Calculated properties

compound & symmetry & case & functional & remark & result \\
\hline
rhombohedral Co-Pd-Pt compound Co$_{3}$PdPt$_{3}$ & R3 & - & PET-OMat-S (machine-learned potential) & without LO-TO splitting & highest zone-center phonon 200 cm⁻¹ \\
cubic PbHfO3 & Pm-3m & - & GGA-PBE & doubtful & hole mass (harmonic mean over directions) 1.633 m_e \\
trigonal gallium aluminum arsenide (GaAl$_{2}$As$_{3}$) & P3m1 & at the lattice parameters of GaAl$_{2}$P$_{3}$ & GW (G0W0 from PBE) & - & calculated band gap 1.75 eV \\
monoclinic ordered PbS$_{0.875}$Se$_{0.125}$ & P2/m & ε$_{biax}$ = -1.5% in the (001) plane & r²SCAN & - & lattice constant a 7.240 Å; lattice constant b 4.180 Å; lattice constant c 14.28 Å; density 7.647 g/cm³; mean distance to the nearest neighbour 2.974 Å; shortest distance from S to its first shell of neighbours 2.963 Å \\
monoclinic indium gallium aluminum nitride (In$_{3}$GaAl$_{2}$N$_{6}$) & Cm & ε$_{biax}$ = -1.2% in the (001) plane & rev-vdW-DF2 & - & hole mass (harmonic mean over directions) 0.381 m_e \\
ScZrTaV & Pmm2 & - & GGA-PBE & - & calculated band gap 0.00 eV \\
FeTaO2Se2 & P2/m & +0.75% uniaxial strain along [001] & PET-OMat-S (machine-learned potential) & - & volume 16.8 Å³ per atom \\
titanium tin sulfide (TiSnS$_{4}$) & - & 2D form & r²SCAN & - & ionization energy 6.62 eV \\